{"formula": "clean β-Ga₂O₃(010) surface", "case": "C atom (bonded to O and 2 C, and to O of the surface) of intact adsorbed acetylacetone (enol), θ = 0.73 nm⁻²", "xc": "r2SCAN ΔSCF on r2SCAN+rVV10 geometries", "remark": "its lab check passed, but had no case like this; the surface is metastable, as it has a lower form; at best metastable, as a reacted form is lower; a bond of the surface opens", "BE(C 1s) relative to E_vac of the surface prior to adsorption (single-line experimental calibration) [eV]": 293.19}
{"formula": "F-terminated α-quartz SiO₂(0001) (9.7 F/nm²)", "case": "etch step (*O)2SiF2 + H(g) → (*O)SiHF2 + *O• (H• breaking the Si-O back bond, from the Si side), cell area 1.44 nm²", "xc": "r2SCAN+rVV10", "d(Si–H) of the new bond in the product [Å]": 1.46}
{"formula": "Lu-doped polar orthorhombic ZrO₂ (Pca2₁) with Lu on 6.25% of cation sites and charge-compensating vacancies on 1.56% of O sites", "case": "(111) thin film, in-plane biaxial strain +2%, one Zr₃₀Lu₂O₆₃ quasirandom supercell, homogeneous ferroelectric switching along the Pbcm path in which O²⁻ penetrates the cation planes", "xc": "HSE06 on r2SCAN+rVV10 geometries", "calculated band gap (at the transition state) [eV]": 4.58}
{"formula": "diffusion of the interstitial H along the coincidence interface of NiAl(110) with Ru(0001)", "case": "8:15 lattice match, 30° rotation, strains of -0.2% and -2.2% in Ru", "xc": "RPBE", "remark": "the same calculation in r2SCAN missed its lab check; an idealized interface", "migration barrier along [001] [eV]": 0.44, "migration barrier along [1-10] [eV]": 0.34, "lowest activation energy for migration along the boundary minus that in the bulk [eV]": -0.16, "migration barrier in the easiest direction minus the bulk's, plus the segregation energy [eV]": -0.76}